HSE gives Ruddlesden-Popper Ba$_{2}$O$_{4}$Sn (I4/mmm) ([110], [001] shear strain component = +1.5%) a calculated band gap of 4.43 eV.
HSE gives Cr$_{2}$HfN (Cm) (remark: doubtful) a largest spin moment on one atom of 3.255 μB.
GGA-PBEsol predicts that Ag$_{2}$NiSn (P4/nmm) has a calculated band gap of 0.00 eV.
PET-MAD-S 1.6 (machine-learned potential) gives Cl$_{6}$PbRa (R$\bar{3}$) a bulk modulus of 19 GPa.